| Compound | Space group | Case | Method | Remark | Resonant frequency of phonon–defect scattering [THz] |
|---|---|---|---|---|---|
| 4H-silicon carbide | P63mc | vacancy on C's site, 4H phase, carbon k position, net charge +2 on the defect | PBEsol (partly with r2SCAN force constants) + T-matrix | not checked against measurements; the defect's scattering is probably a little low; a weak resonance can come from the cell's size; from a small supercell, whose images affect the defect strongly; a lower structure may have been missed; this charge state may not be the stable one | 4.8 |